According to DFT-PBE, manganese copper silicide (Mn2CuSi2) in Pmma, #51 has a lattice constant a of 4.926 Å, a lattice constant b of 3.937 Å and a lattice constant c of 6.566 Å.
According to DFT-PBEsol, hafnium zirconium tin selenide (HfZrSn2Se8) in C2, #5 has a lattice constant a of 8.154 Å, a lattice constant b of 10.88 Å, a lattice constant c of 8.157 Å, a density of 5.226 g/cm³, a mean distance to the nearest neighbour of 2.530 Å and a β of the conventional cell of 90.01 °.